Calculated properties

[AMSET without the carriers' screening of phonons (r²SCAN's bands fitted to HSE06's, with spin-orbit coupling)] BiGeTe₃ (P3̄1m): S (AMSET, p = 10¹⁹ cm⁻³, T = 600 K) = 194 uV/K, intrinsic hole–polar-phonon scattering rate at 600 K = 106.6 per ps, POP share of the total hole scattering rate at 600 K (pure crystal) = 91 %, AMSET electrical conductivity at 600 K for a hole concentration of 10¹⁹ cm⁻³ = 62 S/cm
[AMSET without the carriers' screening of phonons (r²SCAN's bands fitted to HSE06's, without spin-orbit coupling)] Mg₃SeS₂ (P3̄m1), temperature: 600, bands: hse06, carriers: holes, doping: 19: S (AMSET, p = 10¹⁹ cm⁻³, T = 600 K) = 458 uV/K, maximum p-type power factor at 600 K from AMSET = 5.2 μW/(cm K²), AMSET best-axis power factor S²σ at optimal hole doping at 600 K = 7.7 μW/(cm K²), ratio of the maximum p-type power factor along the best axis to the worst-axis power factor at the same carrier concentration (AMSET, 600 K) = 50.7, figure of merit zT at 600 K and optimal hole doping, using an assumed value of κ_l = 0.25
[AMSET without the carriers' screening of phonons (r²SCAN's bands fitted to HSE06's, with spin-orbit coupling)] Mg3TeSe2 (Cmc21), temperature: 600, bands: hse06, carriers: holes, doping: 19: S (AMSET, p = 10¹⁹ cm⁻³, T = 600 K) = 474 uV/K, maximum p-type power factor at 600 K from AMSET = 2.8 μW/(cm K²), AMSET best-axis power factor S²σ at optimal hole doping at 600 K = 4.5 μW/(cm K²), ratio of the maximum p-type power factor along the best axis to the worst-axis power factor at the same carrier concentration (AMSET, 600 K) = 2.7, figure of merit zT at 600 K and optimal hole doping, using an assumed value of κ_l = 0.15
[AMSET without the carriers' screening of phonons (r²SCAN's bands fitted to HSE06's, with spin-orbit coupling)] In₂Te₂S (Cc), temperature: 600, bands: hse06, carriers: holes, doping: 19: S (AMSET, p = 10¹⁹ cm⁻³, T = 600 K) = 388 uV/K, maximum p-type power factor at 600 K from AMSET = 6.3 μW/(cm K²), AMSET best-axis power factor S²σ at optimal hole doping at 600 K = 7.3 μW/(cm K²), ratio of the maximum p-type power factor along the best axis to the worst-axis power factor at the same carrier concentration (AMSET, 600 K) = 1.3, figure of merit zT at 600 K and optimal hole doping, using an assumed value of κ_l = 0.29
[AMSET without the carriers' screening of phonons (r²SCAN's bands fitted to HSE06's, with spin-orbit coupling)] pyrite-type CdSe2 (Pa-3), temperature: 600, bands: hse06, carriers: holes, doping: 19: S (AMSET, p = 10¹⁹ cm⁻³, T = 600 K) = 430 uV/K, maximum p-type power factor at 600 K from AMSET = 21.0 μW/(cm K²), AMSET best-axis power factor S²σ at optimal hole doping at 600 K = 21.0 μW/(cm K²), ratio of the maximum p-type power factor along the best axis to the worst-axis power factor at the same carrier concentration (AMSET, 600 K) = 1.0, figure of merit zT at 600 K and optimal hole doping, using an assumed value of κ_l = 0.75
[AMSET without the carriers' screening of phonons (r²SCAN's bands fitted to HSE06's, with spin-orbit coupling)] Sr2SiS4 (P21), temperature: 600, bands: hse06, carriers: holes, doping: 19: S (AMSET, p = 10¹⁹ cm⁻³, T = 600 K) = 484 uV/K, maximum p-type power factor at 600 K from AMSET = 2.1 μW/(cm K²), AMSET best-axis power factor S²σ at optimal hole doping at 600 K = 6.0 μW/(cm K²), ratio of the maximum p-type power factor along the best axis to the worst-axis power factor at the same carrier concentration (AMSET, 600 K) = 29.7, figure of merit zT at 600 K and optimal hole doping, using an assumed value of κ_l = 0.12
[AMSET without the carriers' screening of phonons (r²SCAN's bands fitted to HSE06's, with spin-orbit coupling)] BaSiP₂ (I4̄2d), temperature: 600, bands: hse06, carriers: holes, doping: 19: S (AMSET, p = 10¹⁹ cm⁻³, T = 600 K) = 328 uV/K, maximum p-type power factor at 600 K from AMSET = 5.1 μW/(cm K²), AMSET best-axis power factor S²σ at optimal hole doping at 600 K = 7.1 μW/(cm K²), ratio of the maximum p-type power factor along the best axis to the worst-axis power factor at the same carrier concentration (AMSET, 600 K) = 1.8, figure of merit zT at 600 K and optimal hole doping, using an assumed value of κ_l = 0.25
[AMSET without the carriers' screening of phonons (r²SCAN's bands fitted to HSE06's, with spin-orbit coupling)] Cu₂ZnSiSe₂S₂ (P1), temperature: 600, bands: hse06, carriers: holes, doping: 19: S (AMSET, p = 10¹⁹ cm⁻³, T = 600 K) = 462 uV/K, maximum p-type power factor at 600 K from AMSET = 15.4 μW/(cm K²), AMSET best-axis power factor S²σ at optimal hole doping at 600 K = 19.2 μW/(cm K²), ratio of the maximum p-type power factor along the best axis to the worst-axis power factor at the same carrier concentration (AMSET, 600 K) = 1.4, figure of merit zT at 600 K and optimal hole doping, using an assumed value of κ_l = 0.57
[AMSET without the carriers' screening of phonons (r²SCAN's bands fitted to HSE06's, with spin-orbit coupling)] BiSbTeSe₂ (R3m): S (AMSET, p = 10¹⁹ cm⁻³, T = 600 K) = 217 uV/K, intrinsic hole–polar-phonon scattering rate at 600 K = 101.9 per ps
[AMSET without the carriers' screening of phonons (r²SCAN's bands fitted to HSE06's, with spin-orbit coupling)] Ag₂ZnSnTe₄ (I4̄): S (AMSET, p = 10¹⁹ cm⁻³, T = 600 K) = 349 uV/K, intrinsic hole–polar-phonon scattering rate at 600 K = 47.7 per ps
[AMSET without the carriers' screening of phonons (r²SCAN's bands fitted to HSE06's, with spin-orbit coupling)] InSbTe₃ (R3m): S (AMSET, p = 10¹⁹ cm⁻³, T = 600 K) = 44 uV/K, intrinsic hole–polar-phonon scattering rate at 600 K = 72.9 per ps
[AMSET without the carriers' screening of phonons (r²SCAN's bands fitted to HSE06's, without spin-orbit coupling)] chalcopyrite ZnSiAs2 (I-42d), temperature: 600, bands: hse06, carriers: holes, doping: 19: S (AMSET, p = 10¹⁹ cm⁻³, T = 600 K) = 401 uV/K
[AMSET without the carriers' screening of phonons (r²SCAN's bands fitted to HSE06's, with spin-orbit coupling)] Bi2SnTe4 (R-3m): S (AMSET, p = 10¹⁹ cm⁻³, T = 600 K) = 161 uV/K, intrinsic hole–polar-phonon scattering rate at 600 K = 62.9 per ps
[AMSET without the carriers' screening of phonons (r²SCAN's bands fitted to HSE06's, with spin-orbit coupling)] B₂AsP (I4̄2d): S (AMSET, p = 10¹⁹ cm⁻³, T = 600 K) = 420 uV/K, intrinsic hole–polar-phonon scattering rate at 600 K = 1.3 per ps, ratio of the maximum p-type power factor along the best axis to the worst-axis power factor at the same carrier concentration (AMSET, 600 K) = 1.0, AMSET electrical conductivity at 600 K for a hole concentration of 10¹⁹ cm⁻³ = 256 S/cm, hole mobility at p = 10¹⁹ cm⁻³ and 600 K (AMSET) = 160 cm² V⁻¹ s⁻¹
[AMSET without the carriers' screening of phonons (r²SCAN's bands fitted to HSE06's, with spin-orbit coupling)] GeAsSe (Pnna): S (AMSET, p = 10¹⁹ cm⁻³, T = 600 K) = 532 uV/K, intrinsic hole–polar-phonon scattering rate at 600 K = 156.7 per ps
[AMSET without the carriers' screening of phonons (r²SCAN's bands fitted to HSE06's, with spin-orbit coupling)] Ag₂CdSiTe₄ (I4̄), temperature: 600, bands: hse06, carriers: holes, doping: 19: S (AMSET, p = 10¹⁹ cm⁻³, T = 600 K) = 389 uV/K, maximum p-type power factor at 600 K from AMSET = 16.8 μW/(cm K²), AMSET best-axis power factor S²σ at optimal hole doping at 600 K = 16.8 μW/(cm K²), ratio of the maximum p-type power factor along the best axis to the worst-axis power factor at the same carrier concentration (AMSET, 600 K) = 1.0, figure of merit zT at 600 K and optimal hole doping, using an assumed value of κ_l = 0.67
[AMSET without the carriers' screening of phonons (r²SCAN's bands fitted to HSE06's, without spin-orbit coupling)] ZnInAsS (R3m), temperature: 600, bands: hse06, carriers: holes, doping: 19: S (AMSET, p = 10¹⁹ cm⁻³, T = 600 K) = 399 uV/K, maximum p-type power factor at 600 K from AMSET = 18.2 μW/(cm K²), AMSET best-axis power factor S²σ at optimal hole doping at 600 K = 27.0 μW/(cm K²), ratio of the maximum p-type power factor along the best axis to the worst-axis power factor at the same carrier concentration (AMSET, 600 K) = 40.1, figure of merit zT at 600 K and optimal hole doping, using an assumed value of κ_l = 0.68
[AMSET without the carriers' screening of phonons (r²SCAN's bands fitted to HSE06's, with spin-orbit coupling)] Tl2HfTe3 (P21/m), temperature: 600, bands: hse06, carriers: holes, doping: 19: S (AMSET, p = 10¹⁹ cm⁻³, T = 600 K) = 234 uV/K, maximum p-type power factor at 600 K from AMSET = 5.8 μW/(cm K²), AMSET best-axis power factor S²σ at optimal hole doping at 600 K = 10.1 μW/(cm K²), ratio of the maximum p-type power factor along the best axis to the worst-axis power factor at the same carrier concentration (AMSET, 600 K) = 4.7, figure of merit zT at 600 K and optimal hole doping, using an assumed value of κ_l = 0.28
[AMSET without the carriers' screening of phonons (r²SCAN's bands fitted to HSE06's, with spin-orbit coupling)] CuCd₂AlS₄ (I4̄), temperature: 600, bands: hse06, carriers: holes, doping: 19: S (AMSET, p = 10¹⁹ cm⁻³, T = 600 K) = 524 uV/K, maximum p-type power factor at 600 K from AMSET = 10.3 μW/(cm K²), AMSET best-axis power factor S²σ at optimal hole doping at 600 K = 10.6 μW/(cm K²), ratio of the maximum p-type power factor along the best axis to the worst-axis power factor at the same carrier concentration (AMSET, 600 K) = 1.1, figure of merit zT at 600 K and optimal hole doping, using an assumed value of κ_l = 0.47
[AMSET without the carriers' screening of phonons (r²SCAN's bands fitted to HSE06's, with spin-orbit coupling)] ordered Bi₂Te₁.₅Se₁.₅ (R3m): S (AMSET, p = 10¹⁹ cm⁻³, T = 600 K) = 305 uV/K, intrinsic hole–polar-phonon scattering rate at 600 K = 112.5 per ps, POP share of the total hole scattering rate at 600 K (pure crystal) = 79 %, AMSET electrical conductivity at 600 K for a hole concentration of 10¹⁹ cm⁻³ = 87 S/cm
[AMSET without the carriers' screening of phonons (r²SCAN's bands fitted to HSE06's, with spin-orbit coupling)] orthorhombic GeSe, temperature: 600, bands: hse06, carriers: holes, doping: 19: S (AMSET, p = 10¹⁹ cm⁻³, T = 600 K) = 337 uV/K, maximum p-type power factor at 600 K from AMSET = 17.3 μW/(cm K²), AMSET best-axis power factor S²σ at optimal hole doping at 600 K = 26.6 μW/(cm K²), ratio of the maximum p-type power factor along the best axis to the worst-axis power factor at the same carrier concentration (AMSET, 600 K) = 4.9, figure of merit zT at 600 K and optimal hole doping, using an assumed value of κ_l = 0.70
[AMSET without the carriers' screening of phonons (r²SCAN's bands fitted to HSE06's, with spin-orbit coupling)] Hg₃BeTe₄ (I4̄2m), temperature: 600, bands: hse06, carriers: holes, doping: 19: S (AMSET, p = 10¹⁹ cm⁻³, T = 600 K) = 343 uV/K, maximum p-type power factor at 600 K from AMSET = 12.5 μW/(cm K²), AMSET best-axis power factor S²σ at optimal hole doping at 600 K = 12.7 μW/(cm K²), ratio of the maximum p-type power factor along the best axis to the worst-axis power factor at the same carrier concentration (AMSET, 600 K) = 1.0, figure of merit zT at 600 K and optimal hole doping, using an assumed value of κ_l = 0.49
[AMSET without the carriers' screening of phonons (r²SCAN's bands fitted to HSE06's, with spin-orbit coupling)] SbSiTe₃ (R3̄): S (AMSET, p = 10¹⁹ cm⁻³, T = 600 K) = 374 uV/K, intrinsic hole–polar-phonon scattering rate at 600 K = 118.3 per ps, POP share of the total hole scattering rate at 600 K (pure crystal) = 89 %, AMSET electrical conductivity at 600 K for a hole concentration of 10¹⁹ cm⁻³ = 38 S/cm
[AMSET without the carriers' screening of phonons (r²SCAN's bands fitted to HSE06's, with spin-orbit coupling)] CdGaSbTe (Pca21), temperature: 600, bands: hse06, carriers: holes, doping: 19: S (AMSET, p = 10¹⁹ cm⁻³, T = 600 K) = 347 uV/K, maximum p-type power factor at 600 K from AMSET = 16.3 μW/(cm K²), AMSET best-axis power factor S²σ at optimal hole doping at 600 K = 17.2 μW/(cm K²), ratio of the maximum p-type power factor along the best axis to the worst-axis power factor at the same carrier concentration (AMSET, 600 K) = 1.1, figure of merit zT at 600 K and optimal hole doping, using an assumed value of κ_l = 0.65